First-principles data

Q: What does HSE06//r2SCAN+rVV10 give for initially clean m-HfO₂(001) after O → 2 F exchange at 5.7 O/nm² (rearranged structure) (1.05 nm² supercell)?
A: The valence band maximum of the slab's upper half relative to vacuum is -9.72 eV and the LUMO energy of the top half of the slab with respect to the vacuum level is -3.53 eV.

Task: estimate the r2SCAN+rVV10 result for a rearranged form of amorphous Si3N4 with F and NH (1.16 nm² cell) (remark: one patch of a glass that a learned potential made).
Answer: valence band maximum of the slab's upper half relative to vacuum -6.61 eV and LUMO energy of the top half of the slab with respect to the vacuum level -2.17 eV

Q: What does HSE06//r2SCAN+rVV10 give for initially bare AlN(10-10), after adsorbing 1.1 HCl per nm² (0.93 nm² cell)?
A: The valence band maximum of the slab's upper half relative to vacuum is -6.75 eV and the LUMO energy of the top half of the slab with respect to the vacuum level is -2.68 eV.

Task: estimate the r2SCAN+rVV10 result for (0001)-oriented α-quartz SiO₂ taken from a bare surface of siloxane bridges to a loading of 3.5 adsorbed HF per nm² (1.44 nm² supercell) (remark: a rebuilt layer, which a real surface needn't reach).
Answer: valence band maximum of the slab's upper half relative to vacuum -8.39 eV and LUMO energy of the top half of the slab with respect to the vacuum level -1.92 eV

Q: What does HSE06//r2SCAN+rVV10 give for rearranged fluorinated β-Ga₂O₃(010) (terminal F and μ-F) + 4.4 adsorbed HF/nm² (1.37 nm² supercell) (remark: a rebuilt layer, which a real surface needn't reach)?
A: The valence band maximum of the slab's upper half relative to vacuum is -9.13 eV and the LUMO energy of the top half of the slab with respect to the vacuum level is -4.49 eV.